First-principles data

Q: What does rev-vdW-DF2//r2SCAN+rVV10 give for the etch step (*Si)2(*SiH)GeF + HF(g) → (*Si)(*SiH)GeF2 + *SiH (HF breaking the Ge-Si back bond) on Si0.5Ge0.5(100)-2×1 capped with one H per dimer atom (Ge site with initial d(Ge–F) = 1.76 Å and d(Ge–Si) = 2.40, 2.41, 2.45 Å, 1.22 nm² supercell) (remark: r2SCAN+rVV10 missed its lab check on barriers; one random arrangement of the alloy)?
A: The activation barrier (from the adsorbed state) is 1.75 eV, the transition-state energy (relative to the separated reactants) is 1.24 eV and the reverse barrier is 1.29 eV.

Q: What does ωB97X-D3(BJ) give for the transition state of the gas-phase ligand exchange Pt(MeCp)(CH3)3 + AlI3 → Pt(MeCp)(CH3)2I + Al(CH3)I2 (on the singlet surface)?
A: The Pt-C distance (breaking bond) is 2.95 Å, the Pt-C Mayer bond order (breaking bond) is 0.19, the Al-I distance (breaking bond) is 2.57 Å, the Al-I Mayer bond order (breaking bond) is 0.79, the Pt-I distance (forming bond) is 3.37 Å and the Pt-I Mayer bond order (forming bond) is 0.35.

Task: estimate the rev-vdW-DF2 result for ethyl mercaptan adsorbed on the clean (0001) surface of titanium (coverage 0.84 per nm², reacted: split into C2H5S (on Ti) and H (on Ti), 1 S-H bond opened) (remark: the same calculation in r2SCAN+rVV10 missed its lab check; the program warned about an electronic state; other products may be lower).
Answer: reactive adsorption energy from the gas (negative if exothermic) -4.14 eV

Q: What does transition-state theory on r2SCAN+rVV10 give for one H2 molecule in amorphous TiSi2O6 (at one cell's bottleneck, in a ring of 3 Ti, 4 Si and 7 O atoms, centred 2.22 Å from the nearest atom of the undisturbed glass, closest contact H to O 2.05 Å) (remark: not checked against measurements; a learned potential made the glass; uncertain by an order of magnitude or more; a real film may be far more permeable)?
A: The log10 of the permeability in mol/(m s Pa) (that cell's, dilute gas, 25 °C) is -20.4, the log10 of the permeability in mol/(m s Pa) (that cell's, dilute gas, 200 °C) is -17.7, the log10 of the permeability in mol/(m s Pa) (that cell's, dilute gas, 400 °C) is -16.3 and the log10 of the permeability in mol/(m s Pa) (that cell's, dilute gas, 900 °C) is -14.7.

Task: estimate the r2SCAN+rVV10 result for a free-standing HfO2 slab (parent phase: monoclinic P21/c, orientation: (010), cation layers: 6) (1 O removed per 26 Å² of each surface, with 2 F added in place of each) (remark: the same calculation in HSE06 missed its lab check; the k-mesh can miss a band edge).
Answer: ionisation energy (from the bulk band edge, mean of both faces) 8.32 eV

Q: What does LAK on r2SCAN geometries give for an H atom (neighbours In at 1.85 Å (which has 4 O), Zn at 1.95 Å (4 O); nearest O at 2.60 and 2.79 Å) at an O vacancy holding one H (charge +1; as H on metal; the missing O was bonded to 1 In and 3 Zn; nearest metals Zn at 2.0 Å, In at 2.1 Å, Zn at 2.4 Å, Zn at 2.5 Å and Zn at 3.4 Å) in a-In–Ga–Zn–O with cation ratio In:Ga:Zn = 3:1:2 (remark: such values missed their lab check, which had only other elements; a learned potential made the glass)?
A: The quadrupole coupling C_Q of ²H is 0.038 MHz and the field-gradient asymmetry η is 0.42.

Q: What does r2SCAN meta-GGA give for the point defect Os_Si in alpha-quartz silica (total spin moment of 3 μB in the -1 charge state and 2 μB in the -2 charge state, with a metastable structure in the -1 charge state) (remark: such energies were too low in their lab check)?
A: The vertical emission energy if radiative (electron capture at charge -1) is 0.59 eV, the vertical photoionization energy (electron release from charge -2) is 3.13 eV, the vertical emission energy if radiative (hole capture at charge -2) is 3.48 eV and the vertical photoionization energy (hole release from charge -1) is 6.02 eV.

Q: What does r2SCAN+rVV10 give for S-adsorbed NiAl(110) (θ = 17.3 S/nm², initially adsorbate-free surface) (simulation cell with a 0.92 nm² cross-section parallel to the surface) (remark: a rebuilt layer, which a real surface needn't reach; from a provisional projection; r2SCAN+rVV10's magnetism here may be an artefact)?
A: The mean ICOHP of the intact back bonds to Al before the modification (surface Ni bonded to 1 S of the added atoms) is -1.30 eV and the mean ICOHP of the intact back bonds to Al after the modification (surface Ni bonded to 1 S of the added atoms) is -1.36 eV.

Q: What does r2SCAN+rVV10//rev-vdW-DF2 give for NH3 adsorbate on NiSi2(111), Si-terminated (remark: the same calculation in rev-vdW-DF2 missed its lab check)?
A: The adsorption energy (negative if bound) is -0.95 eV.

Task: estimate the RPBE-D3//r2SCAN+rVV10 result for HCl on unpassivated amorphous InGaZnO4 (molecularly adsorbed at 0.86 per nm²) (remark: not checked against measurements; one small patch, and a learned potential made the glass; at best metastable, as a reacted form is lower in r2SCAN+rVV10).
Answer: adsorption energy (negative if bound) -0.35 eV

Q: What does HSE06 on r2SCAN+rVV10 geometries give for wurtzite Al0.67Sc0.33N with La on 16.7% of the cation sites ((0001) film at 0% biaxial strain, one quasi-random Al24Sc16La8N48 cell, lowest unconstrained path found for polarization reversal in 48 formula units)?
A: The calculated band gap (at the transition state) is 3.31 eV.

Q: What does r2SCAN meta-GGA give for tantalum nitride (P-6m2, hexagonal) (structure type WC, shear plane (10-11), shear direction [-12-10], other σij = 0)?
A: The stiffness of the softest long-wavelength acoustic wave (at 17.5% shear strain) is 16.2 GPa.